Calculated properties

We ran DFT-r2SCAN on the (001) surface of CrSi2V5 in P-4m2 (outermost layer a half layer of V, subsurface V2Si) and found that its local moment on the vanadium atoms nearest the surface is 1.81 μB. We ran DFT-r2SCAN on the (100) surface of AuF6Pt in P-1 (outermost layer a half layer of AuF2, subsurface F) and found that its local moment on the gold atoms nearest the surface is 0.54 μB.